compound	symmetry	case	functional	remark	result
trigonal Sr-Ca-Pt-Ga compound SrCaPt₂Ga₂	P3̄m1, #164	-	MACE-MPA-0 (machine-learned potential)	-	elastic constant C44 26.60 GPa; Poisson's ratio (Hill average) 0.331; longitudinal speed of sound in a polycrystal 3.323 km/s; transverse speed of sound in a polycrystal 1.671 km/s; elastic Debye temperature 196.1 K
cubic Lu-Nb-Al compound LuNbAl₄	F4̄3m, #216	-	HSE06	without LO-TO splitting	highest zone-center phonon frequency 490 cm⁻¹
tetragonal Ag₂GaO₄ (silver gallium oxide)	I4₁/a, #88	-	r2SCAN	-	density 7.207 g/cm³; mean distance to the nearest neighbour 1.973 Å; lattice constant a 5.512 Å; lattice constant c 10.60 Å; mean distance from Ga to its 8 nearest neighbours 2.309 Å
tetragonal RuIrGe₂ (ruthenium iridium germanide)	P4/mmm, #123	-	r2SCAN-L	-	volume 14.4 Å³ per atom
Ca2ZnSnN	P4/mmm	-	MACE-MPA-0 (machine-learned potential)	-	volume 21.0 Å³ per atom
tetragonal Sc-Pd-Rh compound Sc₂PdRh	P4/mmm, #123	-	PET-OMAD-S (machine-learned potential)	-	lowest optical phonon at the zone centre (negative if imaginary) 102.9 cm⁻¹
monoclinic CuGaSeTe	Cc, #9	-	PET-OMat-S (machine-learned potential)	-	shear modulus (Hill average) 24.58 GPa; Young's modulus (Hill average) 63.83 GPa; Poisson's ratio (Hill average) 0.298; longitudinal speed of sound in a polycrystal 3.917 km/s; transverse speed of sound in a polycrystal 2.099 km/s; elastic Debye temperature 237.8 K
Ag2ZnTiS2Te2	Fmm2	-	r2SCAN	doubtful: the gap is so narrow that the bands may be crossed or inverted	calculated smallest direct gap 0.519 eV
ZnTeO4	P2/c	+1.2% biaxial strain in the (010) plane	HSE06	-	lattice constant a 4.778 Å; lattice constant b 5.614 Å; lattice constant c 5.097 Å; density 6.263 g/cm³; mean distance to the nearest neighbour 1.917 Å; shortest distance from O to its first shell of neighbours 1.847 Å
tetragonal Mo-Ni-Zn compound MoNi₂Zn	P4/mmm, #123	-	vdW-DF-cx	-	volume 12.1 Å³ per atom
rhombohedral CdZn₄Se₂Te₃	R3m, #160	-	Stillinger-Weber (force field)	-	lowest optical phonon at the zone centre (negative if imaginary) 37.34 cm⁻¹
tetragonal Cr₅S₄ (chromium sulfide)	I4/m, #87	-	PET-OMat-S (machine-learned potential)	not the ground state	bulk modulus 64 GPa
tetragonal Ba-Mg-Al-Sn compound BaMgAlSn₂	I4̄m2, #119	-	LDA	-	volume 27.0 Å³ per atom
tetragonal Cu₃WAs₂ (copper tungsten arsenide)	P4̄m2, #115	-	HSE06	-	formation energy 0.08 eV per atom
tetragonal Mn-Cu-Al compound MnCuAl₂	P4/mmm, #123	-	LDA	-	formation energy -0.27 eV per atom
hexagonal LiAgTe (lithium silver telluride)	P6̄m2, #187	-	PBEsol	-	volume 25.2 Å³ per atom
Al2S3	I41md	-	PBEsol	-	lowest optical phonon at the zone centre (negative if imaginary) 83.99 cm⁻¹; mean lattice thermal conductivity at 300 K 5.322 W/(m K); lattice thermal conductivity across the c axis at 300 K 5.523 W/(m K); lattice thermal conductivity along the c axis at 300 K 4.918 W/(m K); mean lattice thermal conductivity at 300 K with a single isotope of each element 5.342 W/(m K)
trigonal Y₂ZrN₃ (yttrium zirconium nitride)	P3̄m1, #164	at 8 GPa	HSE06	-	density of states within about 0.2 eV of the Fermi level 0.156 states/eV per atom
tetragonal LiCdPTe₄	I4̄, #82	-0.8% uniaxial strain parallel to [110]	HSE06	without LO-TO splitting	highest zone-center phonon frequency 374 cm⁻¹
orthorhombic ordered Cd₀.₅Zn₀.₅Te	Pmm2, #25	+2% (001) biaxial strain	PBEsol	without LO-TO splitting	highest zone-center phonon frequency 181 cm⁻¹
tetragonal Hf-Nb-Mn compound HfNb₂Mn₃	P4/mmm, #123	-	r2SCAN+SOC	-	density of states within about 0.2 eV of the Fermi level 0.560 states/eV per atom; largest spin moment on one atom 0.323 μB; largest orbital moment on one atom, in size 0.008 μB
rhombohedral ordered Cs₀.₈K₀.₂H	R3̄m, #166	-	r2SCAN	-	volume 30.3 Å³ per atom
tetragonal CaCoGeSi₂	I4mm, #107	-	RPA@r2SCAN	-	formation energy -0.33 eV per atom
monoclinic CsKScBiTe₄	P2/m, #10	-	r2SCAN	-	volume 37.1 Å³ per atom
Cu2ZnSiS2Se2	Fmm2	-	HSE06	-	lowest optical phonon at the zone centre (negative if imaginary) 72.13 cm⁻¹
Ge2STe3	Cm	-	HISS	-	calculated band gap 0.88 eV
monoclinic ZnV₂O₆ (zinc metavanadate)	C2, #5	+0.75% (100) biaxial strain	PBEsol	-	volume 13.5 Å³ per atom
rhombohedral Te₂As₂S	R3̄m, #166	at 4 GPa	rev-vdW-DF2	-	lattice constant a 3.859 Å; lattice constant c 27.44 Å; density 6.154 g/cm³; mean distance to the nearest neighbour 2.729 Å; shortest distance from As to its first shell of neighbours 2.698 Å; longest distance from As to its first shell of neighbours 2.776 Å
rhombohedral ordered HgSe₀.₄Te₀.₆	R3m, #160	-0.75% uniaxial strain parallel to [11̄00]	LDA	-	energy relative to the unstrained cell 0.176 meV/atom; uniaxial stress, positive in tension -0.259 GPa
Nb3Mo3IrAl	R3	-	HSE06	-	volume 16.0 Å³ per atom
rhombohedral In₄GaAs₄Sb	R3m, #160	-	MGGAC	-	hole mass (harmonic mean over directions) 0.174 m_e
monoclinic CdZn₃W₄Se₁₆ (cadmium zinc tungsten selenide)	P2, #3	-	PET-OMAD-S (machine-learned potential)	without LO-TO splitting	highest zone-center phonon frequency 267 cm⁻¹